Calculated properties

| compound | case | method | remark | result |
|---|---|---|---|---|
| thermal ALD Cu from the aminoalkoxide Cu(dmap)2 with subsequent O2 exposures on Cu(111) | doses: 10 Pa for 2 s then 100 Pa for 10 s, with 5 s purges, dmap: 1-dimethylamino-2-propoxide | a mean-field microkinetic model on r2SCAN+rVV10//rev-vdW-DF2 (worse than guessing on published processes) | this model missed its lab check; deposition by the precursor itself is probably false at low temperatures; the growth of metal is probably false, as such processes give oxides; the precursor already loosens a ligand as it lands; the model has no sink for the precursor's carbon, so any that stays limits growth; saturation is unsure, as dense layers rebuild the surface; no growth of Cu, with solid CuO favoured; that may be false, as this functional puts deposition too far uphill | net growth per cycle (GPC) of Cu at 100 °C 0.00 atoms/nm²; net growth per cycle (GPC) of Cu at 200 °C 0.079 atoms/nm² |
| thermal ALD of CuAl2 on Al-terminated θ-CuAl2(001) from Cu(dmap)2, then AlH3(N(CH3)3) | doses: 10 Pa for 2 s then 100 Pa for 10 s, with 5 s purges, dmap: 1-dimethylamino-2-propoxide | a mean-field microkinetic model on optB88-vdW//rev-vdW-DF2 (worse than guessing on published processes) | this model missed its lab check; the precursor already loosens a ligand as it lands; the model has no sink for the precursor's carbon, so any that stays limits growth; some by-products' volatility is assumed; saturation is unsure, as dense layers rebuild the surface; the cycles deposit an excess of the co-reactant's metal, off the film's composition, with solid Al2O3 favoured; the co-reactant alone keeps depositing its own metal | net growth per cycle (GPC) of Cu at 300 °C 1.0 atoms/nm² |